DFT results

wurtzite-type GaN(0001) layer contacted on both sides by grounded MoSi₂(110) electrodes, 8 cation planes thick, tetragonal MoSi2 strained to fit the film, single domain, at the interface that the polarization points toward
functional: r2SCAN+rVV10
remark: not checked against measurements; the electrode is strained by up to 5.8%; an electrode reconstructed; an interface reacted; the film reconstructed here
N(film)–Mo(electrode) contacts per unit interface area: 2.5 per nm²
shortest contact distance between film N and electrode Mo atoms: 2.62 Å
interatomic distance averaged over N(film)···Mo(electrode) contacts: 2.62 Å
Ga(film)–Mo(electrode) contacts per unit interface area: 7.6 per nm²
shortest contact distance between film Ga and electrode Mo atoms: 2.65 Å
interatomic distance averaged over Ga(film)···Mo(electrode) contacts: 2.81 Å